DFT results

Crystal & Space group & Method & Result \\
\hline
Mg2Te3O8 & C2/c, #15 & AMSET without the carriers' screening of phonons (r2SCAN's bands fitted to HSE06's, with spin-orbit coupling) & Fröhlich scattering fraction for electrons in the impurity-free crystal at 900 K 97 %; n-type power factor anisotropy at 900 K (AMSET, best-axis peak over worst-axis value at the same doping) 5.3; maximum n-type power factor along the best axis at 900 K (AMSET) 4.3 μW/(cm K²); σ (AMSET, n_e = 10¹⁹ cm⁻³, T = 900 K) 1 S/cm; electron drift mobility μ computed using AMSET at a carrier density of 10¹⁹ cm⁻³ and 900 K 1 cm²/Vs \\
SrIn2P2 & P63/mmc, #194 & r2SCAN+rVV10 & density ρ 4.83 g cm⁻³; E_compound − E_competing phases -72 meV atom⁻¹; cohesive energy (E_coh) 3.65 eV atom⁻¹ \\